Simulation summary

1. W(110)/m-HfO2(010)/W(110) MIM structure with 5.6 added oxygen atoms per nm², interstitial O (1.3 Å outside the electrode's outer plane; nearest its centre are O at 0.0 Å, W at 2.1 Å and W at 2.1 Å) in a stack: PBEsol on r2SCAN geometries (remark: atoms' shifts narrowly missed their lab check; one small model of the interface) defect-induced initial-state W 4f core-level shift for one atom 3.6 Å from the defect center 0.07 eV, defect-induced initial-state O 1s core-level shift for one atom 3.6 Å from the defect center -0.07 eV, defect-induced initial-state O 1s core-level shift for one atom 3.8 Å from the defect center 0.21 eV